DFT results

## α-cristobalite SiO2(101) surface with 4.9 single silanol groups/nm², reaction O-Zr(NMe2)3* + H2 → O-ZrH(NMe2)2* + HNMe2 (co-reactant's ligand exchange; following O-H* + Zr(NMe2)4 → O-Zr(NMe2)3* + HNMe2; the grafted Zr is bonded to one O and one OH of the surface), 1.63 nm² cell
HSE06-D3(BJ)//r²SCAN+rVV10 results
remark: the starting surface has a lower form
slab LUMO energy relative to vacuum after the reaction step (any gaseous product removed): -1.04 eV